Cs2Si2S5 (space group I-42m), compare: structure by LDA against the same structure => total energy in the local density approximation minus that of the lower structure in the attempt's report 26 meV/atom
PbF2 (space group P4/nmm), compare: structure by LDA against the same structure => total energy in the local density approximation minus that of the lower structure in the attempt's report 24 meV/atom
FePO4 (space group C222), compare: structure by LDA against the same structure => total energy in the local density approximation minus that of the lower structure in the attempt's report 49 meV/atom
NaMnF4 (space group C2/m), compare: structure by LDA against the same structure => total energy in the local density approximation minus that of the lower structure in the attempt's report 24 meV/atom
KTaO3 (space group Ima2), compare: structure by LDA against the same structure => total energy in the local density approximation minus that of the lower structure in the attempt's report 114 meV/atom
alpha-quartz GeO2, compare: structure by LDA against the same structure => total energy in the local density approximation minus that of the lower structure in the attempt's report 143 meV/atom
HfIrSi (space group P-62m), compare: structure by LDA against the same structure => total energy in the local density approximation minus that of the lower structure in the attempt's report 32 meV/atom
hexagonal CsNiF3, compare: structure by LDA against the same structure => total energy in the local density approximation minus that of the lower structure in the attempt's report 21 meV/atom
CsCuF3 (space group Pbcn), compare: structure by LDA against the same structure => total energy in the local density approximation minus that of the lower structure in the attempt's report 54 meV/atom
KNbF6 (space group P-31c), compare: structure by LDA against the same structure => total energy in the local density approximation minus that of the lower structure in the attempt's report 22 meV/atom
LiF (space group P42/mnm), compare: structure by LDA against the same structure => total energy in the local density approximation minus that of the lower structure in the attempt's report 60 meV/atom
LiOH·H2O (space group P2), compare: structure by LDA against the same structure => total energy in the local density approximation minus that of the lower structure in the attempt's report 103 meV/atom